DFT results

RuCpEt(CO)2 adsorbed on Mo(110), with half a layer of O in threefold hollows (2×1), molecularly adsorbed at 0.89 per nm² by r2SCAN+rVV10 => minimum C-Mo distance between adsorbate C and surface Mo 2.26 Å, minimum O-Mo distance between adsorbate O and surface Mo 2.18 Å, largest-magnitude change in C-O bond length on adsorption (signed) 0.134 Å, largest-magnitude change in Ru-C bond length on adsorption (signed) 0.058 Å